Computed values

HISS predicts that CuGaSn (R-3m) has a theoretical energy band gap of 0.00 eV.

r²SCAN gives Mg3Cu2Zn2P4 (P-3m1) a DOS near EF (about ±0.4 eV) of 0.049 states/eV per atom.

AM05 gives a Bi_{Ca} center in SrCaNI (R3m) (site fraction 1/7) a net spin magnetization integrated over the cell of 0.999 μ_B and a maximum atom-resolved spin moment of 0.199 μ_B.

rev-vdW-DF2 predicts that AlInGa4Te3S3 (Cm) has an atomic volume of 26.2 Å^3/atom.

PBEsol gives a Mg2LaInSi(100) slab (I4mm) (4.4 Å slab) a DOS near EF (about ±0.2 eV) of 0.618 states/eV per atom.

r²SCAN gives a Fe5Co6Si(001) slab (Immm) (11.8 Å slab) a total magnetic moment per atom of 2.05 μB per atom.

r²SCAN gives BaCaAu2 (Fm-3m) a length of lattice vector a of 7.656 Å, a crystallographic density Dx of 8.458 g/cc, a nearest-neighbor distance averaged over all atoms of 3.315 Å and a shortest interatomic distance of 3.315 Å.

r²SCAN predicts that ZrRhZnIn (F-43m) has a DOS near EF (about ±0.2 eV) of 0.409 states/eV per atom and a ⟨vF⟩ of 2.876 10⁵ m/s.

PET-MAD-S 1.6 (machine-learned potential) gives LaYAgZn (P4mm) an atomic volume of 25.0 Å^3/atom.

HSE06 gives a MnNiCu2(100) slab (I4/mmm) (3.5 Å slab) (remark: doubtful: it includes the strain energy of another functional's geometry) a surface energy σ of 1.48 J m⁻².

HSEsol predicts that UHg2 (P6/mmm) has a total magnetic moment per atom of 1.10 μB per atom.

LDA predicts that a V4AlC2P(11-20) slab (P-6m2) (5.9 Å slab) has a DOS near EF (about ±0.2 eV) of 0.896 states/eV per atom.